First-principles data

formula & case & functional & remark & quadrupole coupling C_Q of ⁶⁷Zn [MHz] \\
\hline
reduced-density amorphous InGaZnO₄ (ρ = 5.24 g cm⁻³) & Zn atom (bonded to 4 O; 3.61 Å from the defect) at an O vacancy (charge 0; the missing O was bonded to 2 Ga and 1 Zn; nearest metals Ga at 1.7 Å, Ga at 1.8 Å, Zn at 1.9 Å, Zn at 2.9 Å and Zn at 3.6 Å) & LAK on r2SCAN geometries & such values missed their lab check; a learned potential made the glass; the sign means little, as η is near 1 & 14.4 \\